According to DFT-LDA, a neutral In vacancy (4-fold site) in In2AlN2As (P3m1) (24-atom cell, from the pure elements) (remark: doubtful: it includes the strain energy of another functional's geometry) has a formation energy of 5.17 eV. According to hybrid DFT (HSE06), a neutral P antisite on the As site (PAs) (next to 4 In) in In₇AlP₄As₄ (Cmm2, #35) (32-atom cell, μ_i = μ_i(pure element)) (remark: doubtful: it includes the strain energy of another functional's geometry) has a formation energy of 0.03 eV.